Computed values

When Pb3Ru2O7 (space group I4/mmm) is calculated with LAK (remark: doubtful: it includes the strain energy of another functional's geometry), the formation enthalpy is -1.27 eV atom⁻¹.